Calculated properties

Nb2W3 (I4/mmm) / DFT-r2SCAN / volume: 16.6 Å^3/atom